Task: estimate the r2SCAN meta-GGA result for a P vacancy near the interface of Al2O3 on In-terminated InP(001) (4.9 Å into the InP from interface 2, the lower cation-terminated (001) face of InP against Al2O3, at a site bonded to 4 In) (remark: one site in one model; a metastable level in HSE06; the same calculation in HSE06 missed its lab check).
Answer: energy of the +3/+2 transition level relative to the valence-band edge of InP 0.33 eV, energy of the +1/0 transition level relative to the valence-band edge of InP 0.81 eV and energy of the 0/-1 transition level relative to the valence-band edge of InP 0.67 eV